Simulation summary

| crystal | case | method | remark | Ge 3d5/2 core-level binding energy (CLBE, Fermi-level reference, aligned to one measured peak) [eV] |
|---|---|---|---|---|
| clean Cu(100) | Ge atom (in GeH3; bonded to 3 H, and to 4 Cu of the surface) of reacted GeH4 (split into GeH3 (on Cu) and H (on Cu)), adsorbate coverage of 0.99 per nm² | r²SCAN ΔSCF on r²SCAN+rVV10 geometries | its lab check passed, but had no case like this; a 3p hole stands in for the 3d one; other products may be lower | 29.59 |